Calculations on the (0 1 1) Ta₃B₄ surface in Immm (terminated by half a layer of Ta over B and, on the other side, terminated by half a layer of Ta over Ta and Ta) with r2SCAN yield a mean surface energy of 3.82 J/m² and a mean tensile surface stress averaged over directions of 3.3 N/m.

Calculations on the (100) surface of BaYCoMnO5 in Pm (ending in CoMnO3 over BaYO2 and, on the other side, ending in BaYO2 over CoMnO3) with r2SCAN yield a mean surface energy of 1.26 J/m² and a mean tensile surface stress averaged over directions of 2.6 N/m.

Calculations on the (0 0 1) MnFeCo₆ surface in Amm2 (terminated by FeCo₃ over MnCo₃ and, on the other side, terminated by MnCo₃ over FeCo₃) with r2SCAN yield a mean surface energy of 2.42 J/m² and a mean tensile surface stress averaged over directions of 1.8 N/m.

With r2SCAN+rVV10, we obtain for the (0 1 0) Ag₂CdSnTe₂Se₂ surface in Fmm2 (terminated by Ag₂Te₂ over CdSnSe₂ and, on the other side, terminated by CdSnSe₂ over Ag₂Te₂) a mean surface energy of 0.47 J/m² and a mean tensile surface stress averaged over directions of 0.9 N/m.

With r2SCAN, we obtain for the (1 0 1) ZrNbO₄ surface in I4₁md (terminated by O over NbO₂, O and Nb and, on the other side, terminated by Zr over O) a mean surface energy of 1.48 J/m² and a mean tensile surface stress averaged over directions of 1.7 N/m.

Calculations on the (0001) surface of Zr2VFe3 in R-3m (ending in Zr over V and, on the other side, ending in 3 Fe over Zr) with r2SCAN yield a mean surface energy of 2.41 J/m² and a mean tensile surface stress averaged over directions of 0.5 N/m.

With r2SCAN+rVV10, we obtain for the (012) surface of Ge2SeS in Pmc21 (ending in S over Se and Ge and, on the other side, ending in Se over S and Ge) a mean surface energy of 0.38 J/m² and a mean tensile surface stress averaged over directions of 0.1 N/m.

With r2SCAN, we obtain for a (0 0 1)-oriented surface of nickel monophosphide (NiP) in Cmc2₁ (terminated by half a layer of P over P and, on the other side, terminated by half a layer of P over 2 Ni) a mean surface energy of 1.30 J/m² and a mean tensile surface stress averaged over directions of 2.4 N/m.

With r2SCAN, we obtain for the (100) surface of C15 HfFe2 in Fd-3m (ending in Hf over 2 Fe and, on the other side, ending in 2 Fe over Hf) a mean surface energy of 2.75 J/m² and a mean tensile surface stress averaged over directions of 1.5 N/m.

Calculations on the (0001) surface of Nb2GaC in R3m (ending in Nb over C and, on the other side, ending in Ga over Nb and C) with r2SCAN yield a mean surface energy of 2.44 J/m² and a mean tensile surface stress averaged over directions of 0.7 N/m.

Calculations on the (1 1 0) C15 ScCo₂ surface (terminated by ScCo over Co and, on the other side, terminated by Co over ScCo) with r2SCAN yield a mean surface energy of 2.20 J/m² and a mean tensile surface stress averaged over directions of 0.7 N/m.

Calculations on a (1 1 0)-oriented surface of cadmium diarsenide (CdAs₂) in I4₁22 (terminated by half a layer of Cd over 2 As) with r2SCAN+rVV10 yield a mean surface energy of 0.66 J/m² and a mean tensile surface stress averaged over directions of -0.3 N/m.

Calculations on the (111) surface of Mg5In3 in Fmmm (ending in half a plane of Mg over In, Mg and In and, on the other side, ending in half a plane of Mg over In, Mg and Mg) with r2SCAN yield a mean surface energy of 0.68 J/m² and a mean tensile surface stress averaged over directions of 1.0 N/m.

Calculations on the (1 0 0) Sr₃Ta₄O₁₂ surface in Im3̄ (terminated by 2 O over Ta₄O₄ and, on the other side, terminated by Sr₃O₄ over 2 O) with r2SCAN yield a mean surface energy of 1.25 J/m² and a mean tensile surface stress averaged over directions of 1.8 N/m.

Calculations on the (1 1 0) Th3P4-type La₃Se₄ surface (terminated by La over Se and, on the other side, terminated by Se over La) with r2SCAN+rVV10 yield a mean surface energy of 0.91 J/m² and a mean tensile surface stress averaged over directions of 0.2 N/m.

With r2SCAN+rVV10, we obtain for the (001) surface of Cd2Sn2SbAs3 in C2 (ending in half a plane of Sb over Cd) a mean surface energy of 0.65 J/m² and a mean tensile surface stress averaged over directions of 1.5 N/m.